Formula, Symmetry, Case, Functional, Remark, Result, lab value
Pd5Si, "C2/m, #12", interstitial fluorine atom, DFT (PBEsol), -, binding energy of one added F atom 0.05 eV; volume that one added F atom takes up 14.4 Å³; change of the cell's net moment with one F atom added 0.00 μB, -
Ta3TiSi2, "Fmm2, #42", "ion: Si, by: vacancy, directions: 1", "r²SCAN (on a learned potential's structures, which DFT didn't relax again where its forces were small, with any size correction from that potential's own relaxations)", -, migration barrier for Si by vacancies along the easiest path 1.36 eV, -
TiScN2, "R-3m, #166", -, r2SCAN meta-GGA, -, density 4.86 g/cm³; energy above competing phases 6 meV/atom; cohesive energy 6.63 eV/atom; states at Fermi level 0.25 per eV per atom, -
Al24Ga7AsN32, "Cm, #8", (100) slab, r2SCAN meta-GGA, -, surface energy 1.89 J/m2, -
Sr2LaN2, R-3m, -, rev-vdW-DF2, -, magnetic moment 0.00 μB/atom, -
NpIn3, Pm-3m, (111) surface, r2SCAN meta-GGA, "on (111), with the saddle 0.04 eV below the gas", barrier to splitting gaseous H2O in r2SCAN 0.00 eV, -
Co4Fe, "R-3m, #166", -, r2SCAN meta-GGA, -, magnetic moment 2.11 μB/atom, Fe0.2Co0.8 (alloy): saturation moment per atom 1.95 μB
FeTi3As2, "Pmc21, #26", interstitial helium atom, r2SCAN meta-GGA, -, binding energy of one added He atom -3.24 eV; volume that one added He atom takes up 8.0 Å³; change of the cell's net moment with one He atom added 0.00 μB, -